Calculated properties

Crystal; System; Functional; Remark; log10 of the reactive uptake coefficient at 250 °C
methylated amorphous SiO₂ with 2.8 Si-CH₃/nm² and 1.4 OH/nm² (model of SiOCH); "reaction O-H* + Ru(acac)3 → O-Ru(acac)2* + Hacac (Ru(acac)3 = tris(acetylacetonato)ruthenium) at a full inhibitor layer of (dimethylamino)trimethylsilane (bound by SiMe3(NMe2) + H* → SiC3H9* + C2H7N; 0.7 per nm²), 1.45 nm² cell, gas at 10 Pa"; transition-state theory on HSE06-D3(BJ)//r²SCAN+rVV10; "not checked against measurements; an unconfirmed saddle; one patch of a glass that a learned potential made; the slab may have a lower form; with estimated vibrations"; -14.9
clean TiN(100); "reaction [C4H9S]* + MoO2(acac)2 → acac* + [C4H9S]MoO2(acac) (MoO2(acac)2 = bis(acetylacetonato)dioxomolybdenum) at a full inhibitor layer of butanethiol (bound by BuSH → C4H9S* + ½ H2; 5.6 per nm²), less one molecule per cell,, 1.78 nm² cell, gas at 10 Pa"; transition-state theory on rev-vdW-DF2//r²SCAN+rVV10; "not checked against measurements; a higher saddle may lie on the way; a structure isn't fully relaxed; from a constrained structure, not a true saddle; the reference layer relaxed to a lower form; with estimated vibrations"; -38.5